DFT results

[r2SCAN with spin-orbit coupling in second variation] B1 Co2 Fe1 (space group Pnma, no. 62): μ_orb of the most magnetic atom (r2SCAN) = 0.050 Bohr magnetons
[r2SCAN with spin-orbit coupling in second variation] MnCr2VTe6 (space group I41/amd): μ_orb of the most magnetic atom (r2SCAN) = 0.034 Bohr magnetons